WV2O6 in P42/mnm, Mg substituting for W, 1 in 4 by DFT (r2SCAN) (remark: doubtful) → substitution energy -1.00 eV
CdGePAs in Cc, no. 9, (010) face, 4.1 Å thick film by HSEsol → computed band gap 1.64 eV
InGa3N2Sb2 in Cm, no. 8 by MACE-MPA-0 (machine-learned potential) → shear modulus (Hill average) 18.07 GPa, Young's modulus (Hill average) 49.19 GPa, Poisson's ratio (Hill average) 0.361, longitudinal speed of sound in a polycrystal 3.696 km/s, transverse speed of sound in a polycrystal 1.724 km/s, elastic Debye temperature 211.7 K
Ir3Ni, (100)-oriented film, thickness ~8 Å, Pt replacing the outermost Ir atoms by DFT (r2SCAN) → net moment 0.28 μB per atom
Cs2LiSb in Cmcm by DFT (PBEsol) (remark: doubtful) → hole mass (harmonic mean over directions) 1.929 m_e
V2FeGa in Ama2, (110) surface, 5.6 Å film by DFT (r2SCAN) (remark: doubtful) → density of states within about 0.2 eV of the Fermi level 0.680 states/eV per atom, spin polarisation near the Fermi level -1.29 %, largest spin moment on one atom 2.821 μB
Rb2SnZn2Te4 in P-1, no. 2, neutral Te vacancy defect (3-fold site), supercell of 27 atoms by hybrid DFT (HSE06) → computed widest gap near the Fermi level 0.909 eV, computed gap between filled and empty levels 0.909 eV
BaMgAsF, (100)-oriented film, ~11 Å thick, indexed on the ordered crystal's axes, outermost As replaced by Sb by HISS → computed band gap 1.40 eV
Mg2InAl3O8 in C2/m, no. 12, neutral Mg vacancy defect, 28 atoms per supercell, pure elements as reference by DFT (r2SCAN) → defect formation energy 8.82 eV
TiNi2Cu in Pmmn, no. 59, Mg at the Ti position, 1/8 substitution by r2SCAN+SOC (remark: doubtful: it includes the strain energy of another functional's geometry) → substitution energy 1.36 eV
ZrTi7N8 in Cmmm, no. 65, S at the N position (site 1 of 3), 1/16 substitution by MACE-MPA-0 (machine-learned potential) → substitution energy 1.95 eV
TaRh in Pmma, (100) surface, 20.4 Å film by hybrid DFT (HSE06) (remark: doubtful: it includes the strain energy of another functional's geometry) → surface energy 2.37 J/m²
21R-SiC in R3m, no. 160, Na at the Si position (site 6 of 7), Na doping level: 3.57% by DFT (r2SCAN) → net spin moment of the cell 1 μB, largest spin moment on one atom 0.301 μB
SrNi2Ge in P6_3/mmc, no. 194, Pd at the Ni position, 1/16 substitution by DFT (PBEsol) → substitution energy -0.34 eV
Sc4IrCu2In in R-3m by PET-OMat-S (machine-learned potential) (remark: without LO-TO splitting) → top optical phonon 241 cm⁻¹
RbFe2Te3 in Cmcm, no. 63, neutral Rb vacancy defect, supercell of 24 atoms by DFT (r2SCAN) → density of states within about 0.4 eV of the Fermi level 0.428 states/eV per atom, net spin moment of the cell 0.001 μB, largest spin moment on one atom 2.873 μB
Hf3P in Cmcm, no. 63, neutral interstitial H, supercell of 24 atoms by rev-vdW-DF2 → density of states within about 0.4 eV of the Fermi level 0.583 states/eV per atom
InGaSe2 in P4/mmm, no. 123 by HISS → volume 22.8 Å³ per atom
Ru4FeAl5 in P4/mmm, no. 123 by DFT (r2SCAN) → density of states within about 0.2 eV of the Fermi level 0.608 states/eV per atom, spin polarisation near the Fermi level -11.58 %, largest spin moment on one atom 2.428 μB
V2TaNbO8 in Immm, no. 71 by DFT (r2SCAN) → net moment 0.33 μB per atom
double perovskite Sc2MnNiO6, (010) face, 10.7 Å thick film by r2SCAN+rVV10 (remark: not the ground state) → largest spin moment on one atom 2.655 μB
RuRh3Co5 in Fmm2 by DFT (PBEsol) → volume 11.8 Å³ per atom
Ge2Bi2Se5 in P-3m1, no. 164, 2D sheet, 1-layer-thick film by DFT-LDA → computed smallest direct gap 0.766 eV
Li2MnI5 in Cm by HSEsol → computed widest gap near the Fermi level 1.810 eV, computed gap between filled and empty levels 0.356 eV, largest spin moment on one atom 4.164 μB
HfTaNbN3 in P3m1, neutral Hf vacancy (site 1 of 2), 48-atom cell, from the pure elements by DFT (PBEsol) → defect formation energy 1.85 eV
Hg2Zn3Se4Te in R3m, no. 160, (010) face, 4.2 Å thick film by rev-vdW-DF2 → ionization potential 5.65 eV
W2C, (11-20)-oriented film, thickness ~10 Å, V replacing the outermost W atoms by DFT (r2SCAN) → computed band gap 0.00 eV
Ba2Ag3Al4Sn in C222, In substituting for Al (site 3 of 3), 1 in 12 by MS1 → density of states within about 0.4 eV of the Fermi level 0.506 states/eV per atom
Hf2GeN in P6_3/mmc, no. 194 by DFT (PBEsol) (remark: without LO-TO splitting) → top optical phonon 546 cm⁻¹
SrCo4Ge6 in I-42m, no. 121 by DFT (PBEsol) → density of states within about 0.4 eV of the Fermi level 0.434 states/eV per atom, shear modulus (Hill average) 70.54 GPa, Young's modulus (Hill average) 179.8 GPa, elastic constant C11 254.2 GPa, elastic constant C12 52.03 GPa, elastic constant C13 77.66 GPa
NaCu4S4 in P-3m1, I substituting for S (next to 4 Cu), 25% I by DFT-LDA → density of states within about 0.4 eV of the Fermi level 0.353 states/eV per atom
InAuZrTe3 in Cmcm, no. 63 by DFT (r2SCAN) → lattice constant a 4.125 Å, lattice constant b 15.28 Å, lattice constant c 10.94 Å, density 7.575 g/cm³, mean distance to the nearest neighbour 2.878 Å, shortest distance between two atoms 2.719 Å